First-principles data

formula & space group & system & theory & density of states within about 0.2 eV of the Fermi level [states/eV per atom] \\
\hline
Mo$_4$W$_5$ & I4/mmm, #139 & at a pressure of 5 GPa & PBEsol & 0.512 \\